Relaxed structures from a DFT study of these cases:
- an O vacancy with added 2 H near the interface of amorphous Al2O3 on amorphous SiO2
- an O vacancy near the interface of amorphous Al2O3 on amorphous SiO2

They can include metastable forms and reference structures, such as a clean host or a free molecule. Learned potentials proposed many of the starting structures, and made any amorphous part.

A periodic cell (Al52H2O147Si35, charge +1, net moment 1 μB), relaxed in r2SCAN:
236
Lattice="11 0 0 0 11 0 0 0 24.3453" pbc="T T T"
Si 7.101 7.36 0.129
Al 2.367 8.324 0.067
Al 5.279 0.962 0.151
Al 2.471 2.915 0.171
O 2.815 6.262 0.202
O 4.183 8.552 0.242
O 1.067 1.901 0.422
Si 8.896 5.113 0.41
Al 5.973 4.744 0.548
O 4.03 2.157 0.586
O 2.463 10.141 0.721
Al 1.01 0.141 0.765
Al 10.509 2.747 0.834
O 9.369 1.53 1.139
O 7.63 4.314 1.139
O 6.048 6.499 1.083
O 8.026 8.275 1.179
Al 9.813 7.721 1.25
O 5.146 0.127 1.749
O 9.478 5.991 1.698
O 1.788 7.879 1.713
Al 4.045 9.718 1.705
O 2.569 3.769 1.801
Al 2.292 6.169 1.924
O 5.398 4.137 2.102
Al 4.105 2.993 2.227
O 10.876 3.496 2.398
Al 8.467 1.255 2.535
O 0.657 10.817 2.514
O 5.508 8.551 2.588
O 10.425 8.556 2.633
Al 7.174 9.145 2.579
Al 5.308 6.759 2.76
O 7.487 10.812 2.805
Al 1.358 9.17 2.86
Al 7.096 4.094 2.967
Al 10.263 5.065 3.047
O 7.041 2.253 3.08
O 1.096 5.511 3.058
O 3.618 6.373 3.151
O 3.098 9.765 3.223
Al 5.861 0.875 3.258
Al 1.43 3.663 3.288
O 4.371 1.976 3.639
O 8.719 4.213 3.785
O 6.434 5.782 3.809
H 7.734 7.233 3.777
Al 0.294 0.821 3.898
O 9.593 1.385 3.93
O 7.892 8.193 3.941
O 1.574 1.988 3.992
O 9.97 6.315 4.267
Al 10.36 7.971 4.283
O 2.748 4.024 4.449
O 1.049 8.486 4.527
Al 3.828 10.245 4.733
O 5.517 10.799 4.669
Al 2.973 5.722 4.79
Al 3.14 2.307 5.02
Al 9.373 2.718 5.119
O 10.83 3.749 5.218
O 0.197 10.858 5.436
Al 9.143 5.317 5.473
O 2.953 0.498 5.619
O 4.421 5.612 5.717
Al 6.182 5.957 5.704
H 9.694 8.463 5.716
O 3.543 8.803 5.716
Al 7.724 8.258 5.801
O 7.941 6.486 5.971
O 8.011 10.073 5.97
O 5.997 7.744 6.116
Al 1.891 8.272 6.051
Al 6.471 0.041 6.191
O 8.454 3.818 6.19
O 1.994 6.54 6.197
Al 9.578 10.89 6.285
O 9.624 1.608 6.549
O 6.684 1.676 6.526
Al 1.551 0.092 6.611
O 3.605 2.918 6.697
O 10.31 5.682 6.81
Al 0.01 4.069 6.95
O 6.144 4.612 6.98
Al 4.692 8.505 7.008
Al 7.156 3.189 7.146
Al 4.393 4.548 7.23
O 5.659 9.972 7.271
O 1.596 9.465 7.424
O 1.273 1.484 7.639
O 1.614 4.243 7.594
Al 1.956 5.925 8.024
O 9.954 10.706 8.02
Al 9.912 6.718 8.129
Al 2.541 2.794 8.192
O 3.734 5.989 8.245
Al 10.544 1.477 8.274
O 10.213 3.263 8.37
O 8.815 8.128 8.45
O 3.973 8.865 8.611
O 0.547 6.881 8.719
O 8.664 5.687 8.886
O 7.386 3.267 8.953
O 4.325 3.715 8.978
Al 5.69 9.705 9.042
Al 2.36 9.344 9.123
Al 8.944 9.781 9.144
O 7.329 10.436 9.334
Al 8.981 4.012 9.394
Al 7.654 7.062 9.389
O 6.184 8.01 9.648
O 5.077 0.264 9.708
O 2.029 2.711 9.893
Al 5.889 3.687 9.854
O 2.014 5.385 9.944
Al 3.896 5.408 10.038
O 2.4 10.856 10.016
O 10.873 1.154 10.1
O 5.746 5.362 10.371
Al 6.706 0.732 10.52
O 1.952 8.148 10.488
Al 0.819 6.702 10.564
O 9.613 9.974 10.721
Al 1.6 1.278 10.817
O 8.338 1.322 10.886
O 9.76 4.18 10.929
Si 9.706 0.516 11.124
O 7.794 6.877 11.133
O 10.322 7.359 11.126
Al 4.051 10.912 11.094
O 5.957 2.493 11.164
Al 1.7 4 11.167
O 4.069 6.846 11.208
Al 5.911 7.042 11.29
O 3.403 4.129 11.717
Si 3.074 8.035 11.727
O 3.881 9.363 11.807
O 5.875 10.993 11.938
O 3.061 0.987 12.098
O 1.062 5.494 12.141
Si 9.087 7.183 12.123
O 1 2.568 12.162
O 7.594 4.062 12.359
Si 9.171 4.37 12.425
O 10.293 0.748 12.616
Si 6.442 3.021 12.68
O 6.057 7.805 12.858
O 9.308 5.851 13.015
O 2.261 7.595 13.048
O 8.631 8.347 13.141
Si 10.857 2.123 13.284
Si 3.704 3.992 13.321
O 9.839 3.338 13.445
O 5.31 3.902 13.431
Si 6.137 0.279 13.512
Si 1.688 6.144 13.527
O 6.884 1.735 13.559
Si 3.256 1.073 13.738
Si 7.147 8.464 13.84
O 2.936 5.228 14.037
O 3.13 2.655 14.052
O 4.682 0.482 14.181
O 6.944 10.065 14.151
O 2.157 0.168 14.481
O 0.574 6.335 14.651
O 0.236 1.784 14.802
O 7.132 7.745 15.282
Si 1.052 0.626 15.581
Si 10.933 6.492 16.13
O 0.158 10.396 16.07
O 9.736 5.433 16.409
O 10.342 7.984 16.352
O 1.788 1.264 16.843
Si 6.859 7.83 16.868
O 1.115 6.228 17.185
O 5.381 7.251 17.186
Si 10.657 9.333 17.188
O 7.033 9.406 17.331
O 8.139 1.169 17.616
O 7.778 6.721 17.609
O 1.629 3.699 17.687
Si 8.819 5.502 17.759
O 3.18 8.277 17.872
O 8.181 3.994 17.965
O 9.41 9.932 18.001
Si 7.939 10.567 18.078
Si 1.818 2.179 18.155
Si 1.829 5.213 18.203
O 3.393 5.636 18.174
Si 4.191 7.057 18.231
O 0.711 8.996 18.349
Si 7.995 2.501 18.607
O 3.253 1.982 18.883
Si 2.188 8.963 18.94
O 9.752 6.024 18.983
O 0.702 1.658 19.235
O 2.643 10.464 19.228
O 6.513 2.265 19.255
O 7.281 10.741 19.562
O 1.132 5.279 19.679
O 4.669 7.181 19.793
Si 3.31 0.741 19.928
O 9.037 2.404 19.871
O 4.819 0.391 20.244
Si 6.329 0.92 20.165
Si 10.679 5.72 20.276
O 2.288 8.069 20.295
Si 0.762 1.312 20.836
Si 3.626 7.487 21.003
O 9.781 4.653 21.086
O 2.35 1.133 21.203
O 10.933 0.013 21.306
Si 9.569 3.091 21.252
O 10.946 6.83 21.392
O 0.037 2.51 21.643
O 6.645 1.266 21.681
O 3.345 6.195 21.928
O 4.289 8.64 21.926
O 9.852 8.932 22.26
O 8.525 2.835 22.465
Si 10.98 7.825 22.649
Si 10.101 10.482 22.609
O 8.693 0.234 22.843
Si 7.694 1.499 22.866
O 1.49 8.318 22.946
O 2.452 4.021 23.231
Si 3.386 5.324 23.283
Si 5.016 9.1 23.258
O 6.451 8.319 23.396
O 5.086 10.669 23.391
O 4.913 4.845 23.586
O 8.017 6.171 23.836
O 10.903 10.501 23.999
O 10.489 7.271 24.103
O 6.799 1.73 24.198
O 10.024 4.147 24.24

A periodic cell (Al52H2O147Si35, charge +1, net moment 1 μB), relaxed in r2SCAN:
236
Lattice="11 0 0 0 11 0 0 0 24.3453" pbc="T T T"
Al 5.33 1.001 0.149
Al 2.388 8.335 0.062
Al 2.5 2.927 0.175
O 2.867 6.322 0.216
Si 7.107 7.393 0.232
O 1.069 1.942 0.398
Si 8.908 5.138 0.423
O 4.192 8.663 0.363
O 4.064 2.173 0.569
Al 6.009 4.793 0.592
O 2.378 10.24 0.621
Al 0.9 0.195 0.742
Al 10.535 2.806 0.831
O 9.437 1.548 1.137
O 7.663 4.333 1.176
O 6.062 6.524 1.182
Al 9.836 7.729 1.198
O 8.076 8.286 1.237
Al 3.845 9.969 1.614
O 9.536 6.013 1.683
O 1.857 7.942 1.726
O 5.13 0.171 1.754
O 2.624 3.768 1.801
Al 2.381 6.252 1.959
O 5.443 4.12 2.11
Al 4.152 2.987 2.223
O 10.935 3.557 2.385
Al 8.499 1.264 2.511
O 10.498 8.542 2.546
O 0.626 10.857 2.499
Al 7.362 9.096 2.77
O 7.498 10.833 2.764
Al 5.428 6.755 2.911
O 5.765 8.457 2.933
Al 1.265 9.182 2.86
Al 7.134 4.099 3.008
Al 10.331 5.132 3.037
O 7.093 2.263 3.112
O 1.185 5.549 3.066
O 3.691 6.409 3.199
O 3.059 9.852 3.187
Al 5.916 0.866 3.256
Al 1.498 3.693 3.266
O 4.423 1.994 3.649
O 8.789 4.26 3.771
Al 0.335 0.887 3.887
O 9.623 1.415 3.901
O 1.663 2.004 3.928
O 6.416 5.625 3.943
O 8.313 8.409 4.087
Al 10.146 8.06 4.243
O 10.057 6.335 4.296
H 9.429 10.051 4.273
O 2.798 4.059 4.459
O 0.911 8.578 4.527
Al 3.856 10.282 4.684
O 5.55 10.826 4.676
Al 3.006 5.757 4.797
Al 3.182 2.338 5.016
Al 9.372 2.679 5.139
O 10.887 3.58 5.257
Al 9.116 5.312 5.398
O 0.266 10.979 5.452
O 3.013 0.532 5.622
O 3.515 8.812 5.622
O 4.396 5.718 5.83
Al 6.202 5.953 5.77
Al 7.781 8.261 5.796
Al 1.835 8.335 5.973
H 9.815 8.341 6.021
O 8.385 3.803 6.116
O 7.982 6.486 6.069
O 6.04 7.761 6.114
O 7.987 10.073 6.133
Al 6.467 0.064 6.226
O 1.975 6.603 6.164
Al 9.613 10.837 6.264
Al 1.602 0.163 6.602
O 9.526 1.552 6.564
O 6.591 1.704 6.58
O 3.558 2.962 6.708
O 10.304 5.561 6.755
Al 4.678 8.531 6.897
Al 10.992 3.974 6.958
O 6.107 4.624 7.043
Al 7.141 3.201 7.161
O 5.577 10.001 7.241
Al 4.346 4.567 7.285
O 1.639 9.518 7.366
O 1.559 4.255 7.649
O 1.27 1.508 7.667
Al 1.858 5.957 7.909
Al 9.805 6.735 7.897
O 10.012 10.655 8.001
Al 2.529 2.831 8.25
Al 10.525 1.427 8.288
O 3.572 5.906 8.35
O 10.158 3.201 8.364
O 8.764 8.123 8.426
O 0.458 6.96 8.55
O 3.971 8.774 8.527
O 8.685 5.697 8.863
O 7.371 3.299 8.965
O 4.26 3.646 8.99
Al 2.405 9.397 9.032
Al 5.675 9.637 8.992
Al 8.917 9.777 9.072
O 7.298 10.415 9.257
Al 8.981 4.019 9.399
Al 7.711 7.065 9.439
O 6.199 7.961 9.63
O 5.039 0.145 9.712
Al 5.841 3.671 9.845
O 1.935 2.742 9.93
O 2.417 10.875 9.968
O 10.844 1.07 10.103
Al 3.739 5.346 10.149
O 1.784 5.456 10.15
Al 0.72 6.881 10.34
O 1.91 8.227 10.332
O 5.637 5.316 10.404
Al 6.664 0.667 10.493
O 9.56 9.884 10.667
O 8.305 1.236 10.847
Al 1.583 1.255 10.81
O 9.821 4.151 10.912
Si 9.664 0.418 11.112
O 5.917 2.418 11.104
O 4.012 6.882 11.148
Al 4.034 10.852 11.126
O 7.771 6.798 11.159
O 10.307 7.263 11.193
Al 1.523 3.959 11.274
Al 5.858 6.992 11.263
Si 2.948 8.005 11.649
O 3.328 4.162 11.685
O 3.703 9.346 11.897
O 5.835 10.927 11.929
O 3.083 1.001 12.069
O 0.932 2.369 12.18
O 7.604 3.99 12.196
Si 9.052 7.091 12.174
Si 9.186 4.29 12.403
O 10.189 0.598 12.63
Si 6.444 2.98 12.597
O 0.899 4.986 12.573
O 1.979 7.386 12.764
O 6.019 7.792 12.817
O 9.25 5.755 13.058
O 8.596 8.277 13.162
Si 10.768 1.974 13.288
O 5.321 3.887 13.328
Si 3.712 4.041 13.285
O 9.722 3.173 13.405
Si 6.115 0.264 13.495
O 6.886 1.707 13.492
Si 1.632 5.992 13.574
Si 3.245 1.122 13.709
Si 7.097 8.436 13.826
O 3.112 2.708 14.006
O 3.068 5.327 14.037
O 6.912 10.042 14.132
O 4.673 0.531 14.167
O 2.153 0.212 14.456
O 0.128 1.679 14.82
O 0.661 6.405 14.769
O 7.057 7.737 15.277
Si 1.057 0.608 15.59
O 0.256 10.338 16.129
Si 10.965 6.513 16.211
O 9.784 5.422 16.441
O 10.316 7.981 16.439
O 1.797 1.312 16.814
Si 6.864 7.837 16.875
O 5.391 7.277 17.243
O 1.129 6.276 17.293
Si 10.675 9.329 17.254
O 7.074 9.412 17.332
O 8.133 1.185 17.618
O 7.795 6.722 17.584
O 1.693 3.736 17.671
Si 8.831 5.503 17.762
O 3.19 8.304 17.922
O 8.175 4.005 17.962
O 9.438 9.986 18.036
Si 1.846 2.211 18.133
Si 7.952 10.586 18.092
Si 1.857 5.227 18.26
O 3.416 5.671 18.274
Si 4.209 7.096 18.295
O 0.698 8.97 18.437
Si 7.991 2.515 18.607
O 3.279 1.988 18.86
O 9.752 6.026 18.996
Si 2.189 8.976 18.991
O 0.723 1.708 19.216
O 2.614 10.492 19.248
O 6.509 2.281 19.257
O 7.285 10.763 19.574
O 1.125 5.214 19.717
O 4.708 7.253 19.849
Si 3.315 0.764 19.923
O 9.039 2.425 19.869
O 4.819 0.389 20.238
Si 6.322 0.94 20.169
Si 10.678 5.711 20.284
O 2.319 8.099 20.352
Si 0.777 1.36 20.817
O 9.749 4.683 21.109
Si 3.653 7.512 21.058
O 2.363 1.188 21.194
Si 9.57 3.114 21.25
O 10.948 0.059 21.282
O 10.99 6.835 21.369
O 0.051 2.556 21.624
O 6.609 1.317 21.689
O 3.373 6.192 21.938
O 4.281 8.629 22.048
O 9.885 8.943 22.18
O 8.541 2.834 22.466
Si 10.998 7.84 22.613
Si 10.09 10.492 22.55
O 8.665 0.218 22.759
Si 7.701 1.504 22.845
O 1.5 8.332 22.952
O 2.482 4.059 23.262
Si 3.426 5.351 23.309
Si 5.034 9.138 23.346
O 5.091 10.71 23.403
O 6.453 8.352 23.499
O 4.952 4.886 23.625
O 7.986 6.196 23.891
O 10.477 7.273 24.044
O 10.834 10.509 23.97
O 6.863 1.726 24.215
O 10.021 4.175 24.218

A periodic cell (Al52H2O147Si35, charge +2), relaxed in r2SCAN:
236
Lattice="11 0 0 0 11 0 0 0 24.3453" pbc="T T T"
Al 2.449 8.286 0.01
Al 5.367 1.021 0.135
Al 2.537 2.939 0.113
O 2.926 6.308 0.123
Si 7.176 7.392 0.199
O 4.242 8.677 0.331
O 1.112 1.967 0.439
Si 8.984 5.153 0.429
Al 6.084 4.78 0.531
O 4.07 2.167 0.564
O 2.386 10.225 0.621
Al 0.928 0.205 0.746
Al 10.578 2.834 0.866
O 6.125 6.522 1.141
O 9.482 1.584 1.193
O 7.731 4.349 1.159
Al 9.925 7.745 1.151
O 8.15 8.295 1.202
Al 3.864 9.984 1.565
O 5.159 0.157 1.72
O 2.647 3.853 1.726
O 9.632 6.047 1.675
O 1.915 7.872 1.658
Al 2.45 6.18 1.879
O 5.488 4.101 2.03
Al 4.168 3.019 2.202
O 10.964 3.64 2.409
Al 8.5 1.295 2.535
O 10.621 8.481 2.518
O 0.675 10.817 2.496
Al 7.433 9.123 2.686
O 7.488 10.862 2.737
Al 1.364 9.132 2.794
Al 5.471 6.706 2.867
Al 7.156 4.105 2.992
O 5.928 8.366 3.035
O 7.097 2.275 3.142
Al 10.342 5.193 3.094
O 3.739 6.384 3.107
Al 5.91 0.849 3.244
Al 1.542 3.671 3.207
O 1.312 5.572 3.196
O 3.145 9.748 3.158
O 4.416 1.952 3.595
O 8.775 4.437 3.716
Al 0.322 0.819 3.878
O 9.623 1.372 3.932
O 1.61 1.991 3.919
O 6.33 5.536 3.932
O 8.587 8.708 3.976
Al 10.287 8.07 4.237
O 2.88 3.978 4.353
O 10.148 6.352 4.436
O 1.047 8.545 4.475
Al 2.879 5.717 4.638
O 5.543 10.729 4.633
Al 3.879 10.115 4.702
H 8.247 9.203 4.758
Al 3.16 2.25 4.943
Al 9.389 2.453 5.316
O 10.77 3.525 5.421
Al 9.047 5.265 5.392
O 0.253 10.904 5.43
O 3.009 0.419 5.569
O 4.271 5.71 5.72
Al 6.097 5.837 5.739
O 3.536 8.655 5.695
O 7.849 6.495 5.855
H 10.068 8.744 5.922
O 8.269 3.644 6.002
Al 1.809 8.248 5.993
O 1.823 6.533 6.238
O 7.923 9.792 6.165
Al 6.419 10.861 6.19
Al 9.681 10.478 6.351
Al 1.6 0.088 6.56
O 9.453 1.25 6.635
O 6.514 1.494 6.556
O 3.419 2.898 6.632
Al 7.577 8.021 6.704
O 5.955 4.427 6.908
O 5.942 7.317 6.889
Al 7.026 3.033 7.029
O 9.963 5.491 6.987
Al 10.841 3.982 7.086
Al 4.189 4.537 7.133
Al 4.499 8.25 7.115
O 5.54 9.752 7.192
O 1.598 9.452 7.383
O 1.221 1.388 7.673
O 1.45 4.215 7.67
Al 1.767 5.914 8.018
O 10.001 10.443 8.12
Al 2.422 2.773 8.186
O 3.569 5.991 8.227
O 8.578 8.026 8.227
Al 10.462 1.268 8.276
Al 9.614 6.545 8.324
O 10.018 3.044 8.393
O 0.308 6.819 8.742
O 3.856 8.817 8.668
O 7.255 3.088 8.833
O 4.074 3.627 8.87
Al 5.589 9.676 8.964
Al 2.252 9.344 9.096
Al 8.816 9.612 9.146
O 8.37 5.545 9.158
O 7.248 10.409 9.196
Al 8.828 3.777 9.503
Al 5.694 3.524 9.573
O 5.015 0.231 9.651
Al 6.943 6.449 9.763
O 6.072 8.082 9.778
O 1.889 2.676 9.898
O 5.664 5.24 9.943
O 1.882 5.414 9.947
Al 3.784 5.382 10.012
O 10.849 0.984 10.119
O 2.365 10.796 10.069
Al 6.676 0.718 10.386
O 1.826 8.117 10.46
Al 0.617 6.668 10.562
O 8.324 1.343 10.715
Al 1.547 1.239 10.84
O 9.985 4.146 10.845
O 9.374 9.896 10.762
O 5.83 2.458 10.984
O 10.007 7.25 10.996
Si 9.618 0.439 11.101
Al 1.533 3.99 11.127
Al 4.033 10.872 11.061
O 4.089 6.79 11.246
O 7.373 6.907 11.414
O 3.309 4.162 11.583
Al 5.657 7.878 11.552
Si 2.993 7.956 11.625
O 4.052 9.173 11.569
O 7.689 3.965 11.825
O 5.934 10.976 11.877
O 3.07 0.91 12.104
Si 8.854 7.144 12.133
O 0.958 2.498 12.193
O 0.964 5.545 12.151
Si 9.222 4.328 12.286
Si 6.434 3.121 12.391
O 10.156 0.706 12.606
O 9.18 5.779 12.95
O 2.223 7.652 12.996
O 5.383 4.135 13.094
Si 3.756 4.092 13.159
O 5.983 8.305 13.169
O 8.641 8.348 13.177
Si 10.772 2.058 13.277
Si 6.236 0.401 13.436
O 6.853 1.913 13.368
O 9.735 3.278 13.37
Si 1.66 6.19 13.51
Si 3.347 1.125 13.727
O 3.332 2.728 13.928
O 2.955 5.284 13.916
Si 7.281 8.744 14.005
O 4.775 0.49 14.119
O 7.237 10.383 14.156
O 2.241 0.296 14.527
O 0.582 6.394 14.656
O 0.181 1.754 14.786
O 7.316 8.028 15.426
Si 1.091 0.693 15.61
O 0.268 10.422 16.106
Si 10.96 6.568 16.154
O 9.75 5.523 16.41
O 10.379 8.06 16.385
O 1.792 1.393 16.847
Si 6.938 7.978 16.994
O 1.17 6.304 17.172
O 5.448 7.377 17.175
Si 10.719 9.396 17.237
O 7.061 9.53 17.521
O 8.201 1.271 17.68
O 1.732 3.801 17.664
O 7.831 6.825 17.688
Si 8.852 5.58 17.777
O 3.243 8.39 17.879
O 8.192 4.087 17.966
O 9.481 10.037 18.031
Si 1.874 2.29 18.17
Si 1.911 5.309 18.196
O 3.469 5.756 18.164
Si 4.263 7.177 18.23
Si 8.021 10.69 18.193
O 0.757 9.025 18.4
Si 8.03 2.612 18.648
O 3.31 2.058 18.88
O 9.828 6.048 18.979
Si 2.247 9.044 18.966
O 2.656 10.561 19.236
O 0.752 1.801 19.255
O 6.544 2.374 19.283
O 1.221 5.344 19.669
O 7.405 10.902 19.693
O 4.771 7.299 19.783
Si 3.361 0.823 19.933
O 9.079 2.552 19.906
O 4.872 0.451 20.231
Si 6.363 1.047 20.218
Si 10.769 5.789 20.264
O 2.395 8.152 20.313
Si 0.813 1.404 20.845
Si 3.726 7.541 21.005
O 9.902 4.758 21.148
O 2.403 1.226 21.208
O 10.985 0.089 21.269
Si 9.631 3.202 21.296
O 0.041 6.971 21.289
O 6.592 1.465 21.737
O 0.077 2.569 21.69
O 3.445 6.202 21.86
O 4.356 8.635 22.019
O 9.887 9.007 22.202
O 8.562 2.951 22.491
Si 10.102 10.561 22.542
Si 0.039 7.916 22.576
O 8.693 0.33 22.723
Si 7.726 1.611 22.861
O 1.544 8.4 22.913
O 2.57 4.043 23.175
Si 3.508 5.343 23.221
Si 5.099 9.152 23.32
O 5.159 10.726 23.382
O 6.518 8.364 23.482
O 5.034 4.894 23.555
O 8.073 6.204 23.874
O 10.546 7.287 23.992
O 10.838 10.58 23.966
O 6.895 1.787 24.246
O 10.107 4.195 24.231

A periodic cell (Al52H2O147Si35, charge +1, net moment 1 μB), relaxed in r2SCAN:
236
Lattice="11 0 0 0 11 0 0 0 24.3453" pbc="T T T"
Al 2.499 8.331 0.055
Al 5.393 1.015 0.169
Al 2.574 2.967 0.157
O 2.961 6.33 0.167
Si 7.238 7.414 0.233
O 4.301 8.681 0.366
O 1.153 1.992 0.463
Al 6.128 4.806 0.524
Si 9.038 5.173 0.459
O 4.103 2.174 0.585
O 2.469 10.245 0.654
Al 1.006 0.224 0.755
Al 10.62 2.857 0.9
O 9.498 1.612 1.17
O 7.773 4.355 1.155
O 6.186 6.531 1.167
Al 9.983 7.757 1.227
O 8.21 8.316 1.231
Al 3.922 9.962 1.645
O 9.67 6.055 1.716
O 1.978 7.925 1.703
O 5.191 0.163 1.754
O 2.696 3.87 1.764
Al 2.483 6.23 1.922
O 5.527 4.1 1.999
Al 4.211 3.028 2.224
O 0.015 3.66 2.443
Al 8.52 1.311 2.519
O 0.752 10.874 2.507
O 10.693 8.533 2.562
Al 7.486 9.136 2.73
O 7.519 10.877 2.754
Al 5.514 6.713 2.892
Al 1.425 9.173 2.871
Al 7.171 4.088 2.977
O 5.975 8.369 3.036
O 7.114 2.277 3.147
O 3.78 6.422 3.144
Al 10.377 5.205 3.154
O 1.329 5.613 3.202
O 3.21 9.741 3.24
Al 5.929 0.835 3.293
Al 1.606 3.749 3.257
O 4.464 1.978 3.622
O 8.776 4.459 3.729
Al 0.351 0.921 3.85
O 9.662 1.495 3.877
O 1.665 2.074 3.949
O 6.314 5.466 3.937
O 8.643 8.722 3.979
Al 10.345 8.145 4.303
O 2.996 4.07 4.387
O 10.099 6.423 4.424
O 1.127 8.571 4.532
Al 2.917 5.815 4.7
O 5.563 10.701 4.671
H 8.3 9.158 4.81
Al 3.918 10.024 4.84
Al 3.207 2.268 4.955
Al 9.385 2.616 5.237
O 0.254 0.01 5.37
O 10.783 3.659 5.389
Al 8.924 5.445 5.37
O 3.054 0.435 5.584
Al 6.129 5.71 5.738
O 7.633 6.703 5.805
O 3.622 8.564 5.846
O 4.355 6.008 5.859
H 10.152 8.818 5.908
O 8.198 3.742 5.981
O 1.842 6.463 6.1
Al 1.856 8.241 6.094
O 8.042 9.873 6.077
Al 6.508 10.79 6.193
Al 9.699 10.585 6.281
Al 1.587 0.182 6.524
O 9.421 1.38 6.544
O 6.458 1.419 6.611
O 3.341 2.944 6.633
O 5.843 4.26 6.733
O 9.84 5.633 6.924
Al 7.294 8.136 6.896
Al 7.015 2.966 7.011
Al 10.799 4.157 7.05
O 5.902 9.356 7.085
Al 4.162 4.493 7.184
Al 4.323 7.534 7.313
O 1.539 9.59 7.288
O 1.151 1.508 7.598
O 1.407 4.354 7.681
O 6.053 6.947 7.66
Al 1.727 6.085 8.052
O 9.967 10.573 8.05
Al 10.394 1.389 8.191
Al 2.309 2.854 8.15
O 3.598 6.018 8.216
O 8.541 8.117 8.227
O 9.958 3.173 8.326
Al 9.49 6.6 8.338
O 3.887 8.823 8.573
O 7.173 3.145 8.802
O 0.154 6.71 8.828
O 4.034 3.64 8.864
Al 2.178 9.143 8.926
Al 5.55 9.617 8.863
O 7.201 10.482 9.037
O 8.253 5.586 9.102
Al 8.784 9.717 9.057
Al 8.747 3.854 9.461
Al 6.735 6.554 9.488
Al 5.642 3.516 9.626
O 4.971 0.146 9.672
O 1.843 2.702 9.858
O 6.007 8.224 9.882
O 2.19 10.71 9.87
O 10.774 1.078 10.039
O 5.592 5.237 9.969
O 1.904 5.457 9.964
Al 3.761 5.394 10.097
Al 6.662 0.651 10.347
O 1.779 8.088 10.514
O 8.282 1.432 10.561
Al 0.549 6.668 10.603
Al 1.446 1.231 10.721
O 9.324 9.974 10.679
O 9.872 4.182 10.829
Al 3.721 10.749 10.805
Si 9.542 0.521 11.009
O 5.768 2.392 11.004
Al 1.511 3.995 11.107
O 9.972 7.29 11.056
O 4.077 6.821 11.276
O 7.307 6.895 11.3
O 3.29 4.15 11.574
Al 5.697 7.867 11.591
O 3.933 9.231 11.642
Si 2.954 7.957 11.669
O 6.37 10.766 11.834
O 2.922 0.856 11.925
O 7.61 3.918 11.873
O 0.905 2.513 12.129
Si 8.742 7.141 12.085
O 0.914 5.501 12.157
Si 9.134 4.339 12.281
Si 6.388 3.035 12.421
O 10.057 0.77 12.528
O 9.063 5.79 12.941
O 2.208 7.581 13.045
O 5.332 4.04 13.14
Si 10.729 2.084 13.216
Si 3.712 4.012 13.153
O 8.525 8.338 13.15
O 5.896 8.199 13.256
Si 6.293 0.282 13.35
O 6.832 1.833 13.391
O 9.725 3.323 13.369
Si 3.294 1.016 13.54
Si 1.626 6.123 13.517
O 4.73 0.366 13.797
O 3.269 2.606 13.824
O 2.889 5.173 13.933
Si 7.206 8.678 14.054
O 7.124 10.299 14.313
O 2.223 0.209 14.42
O 0.181 1.715 14.704
O 0.562 6.324 14.68
Si 1.111 0.668 15.518
O 7.33 7.934 15.467
O 0.29 10.427 16.096
Si 10.973 6.547 16.176
O 10.421 8.052 16.393
O 9.753 5.525 16.468
O 1.847 1.4 16.729
Si 6.944 7.945 17.028
O 1.181 6.281 17.202
O 5.46 7.326 17.221
Si 10.741 9.403 17.225
O 7.059 9.508 17.534
O 8.204 1.267 17.681
O 1.697 3.768 17.665
Si 8.872 5.589 17.84
O 7.846 6.83 17.774
O 3.212 8.282 17.868
O 8.215 4.093 18.016
O 9.485 10.032 18.003
Si 1.886 2.238 18.093
Si 1.912 5.266 18.212
O 3.481 5.677 18.191
Si 8.024 10.678 18.181
Si 4.261 7.108 18.252
O 0.769 9.061 18.411
Si 8.054 2.603 18.66
O 3.323 2.038 18.819
Si 2.272 9.024 18.943
O 9.854 6.061 19.038
O 2.78 10.526 19.115
O 0.769 1.69 19.16
O 6.572 2.377 19.306
O 1.236 5.309 19.694
O 7.425 10.893 19.689
O 4.752 7.272 19.806
Si 3.397 0.799 19.867
O 9.114 2.521 19.908
O 4.901 0.478 20.243
Si 6.4 1.044 20.233
Si 10.798 5.766 20.315
O 2.411 8.206 20.339
Si 0.824 1.354 20.766
Si 3.727 7.562 21.037
O 2.407 1.145 21.128
O 10.945 0.086 21.227
O 9.904 4.733 21.172
Si 9.683 3.165 21.293
O 0.108 6.91 21.375
O 0.165 2.572 21.597
O 6.658 1.45 21.749
O 3.426 6.229 21.893
O 4.409 8.632 22.043
O 9.96 8.98 22.232
O 8.669 2.865 22.52
Si 10.143 10.544 22.548
Si 0.109 7.9 22.634
O 8.704 0.246 22.774
Si 7.778 1.561 22.894
O 1.611 8.407 22.944
O 2.611 4.064 23.214
Si 3.532 5.375 23.255
Si 5.146 9.156 23.35
O 5.204 10.731 23.397
O 6.57 8.376 23.511
O 5.073 4.947 23.552
O 8.136 6.23 23.899
O 10.944 10.63 23.93
O 10.624 7.313 24.067
O 6.929 1.767 24.262
O 10.159 4.218 24.253
